First-principles data

* HfVBr<sub>6</sub> (P-31m, #162): PBEsol+DMFT maximum long-time d-shell magnetic moment in the paramagnetic phase 2.937 μB, highest instantaneous on-site magnetic moment of the d electrons 3.061 μB
* wurtzite GaAs (P63mc), Mo substituting for Ga, 1 in 18: PBEsol+DMFT maximum long-time d-shell magnetic moment in the paramagnetic phase 1.065 μB, highest instantaneous on-site magnetic moment of the d electrons 1.915 μB
* A15 Nb<sub>3</sub>Ir, antimony atom occupying an iridium lattice site, 25% Sb doping: PBEsol+DMFT maximum long-time d-shell magnetic moment in the paramagnetic phase 0.108 μB, highest instantaneous on-site magnetic moment of the d electrons 1.734 μB
* WMo<sub>2</sub>VS<sub>8</sub> (P3m1, #156): PBEsol+DMFT maximum long-time d-shell magnetic moment in the paramagnetic phase 0.487 μB, highest instantaneous on-site magnetic moment of the d electrons 1.822 μB